Calculations on the band of the antisymmetric Si-N stretch of N bonded to Hf and two Si (mixed with the Hf-N stretch of N bonded to Hf and two Si; one mode per cell) at the reacting site after the step Hf(NEtMe)4 → Hf(NEtMe)3* + NEtMe* on bare beta-Si₃N₄ (0001) (1.5 nm² supercell) with DFT-PBEsol (remark: not checked against measurements; the product may have lower forms; rough, from few k-points) yield an in-plane IR intensity per cell (x + y) of 380 km/mol.

With r2SCAN+rVV10, we obtain for regular Al-O bonding site near the all-amorphous interface of Al₂O₃ on In₃GaZn₂O₈ (2.8 Å into the amorphous Al2O3 from interface 2, total charge 0, reaction: among the atoms of Al-O + HF, a step that breaks O-Al, Al-O, Al-O and O-H and forms Al-O, Al-O and O-H) (remark: one path at one site in one model; an end point may not be fully relaxed; not checked against measurements) an energy of the initial state with respect to the neutral site plus free HF of -0.43 eV and a final-state energy relative to the isolated neutral site and gas-phase HF of -0.82 eV.